Calculated properties

- α-cristobalite SiO2(101) with a single-silanol density of 4.9 nm⁻², band of the Hf-Cl stretch of Cl bonded to Hf (2 modes per cell) at the reacting site after the step O-HfCl3* + MeNH2 → O-HfCl2(NHMe)* + HCl (earlier: HfCl4 binds at O-H and loses Cl as HCl), simulation cell of 1.6 nm²: rev-vdW-DF2 (remark: such values missed their lab check in r2SCAN+rVV10; the product may have lower forms; less sure, as it couples to atoms that were held) harmonic wavenumber (intensity-weighted mean) 353 cm-1